Computed values

[PBEsol] Ni, nearest-neighbor V_Ni–Ta_Ni pair, in the lowest form on its migration path: local magnetic moment on the solute atom = -0.2 μ_B, change in total magnetic moment due to the defect = -5.0 μ_B